crystal & symmetry & theory & bulk modulus B [GPa] \\
\hline
ZrCuSi & P63/mmc & r2SCAN meta-GGA & 139 \\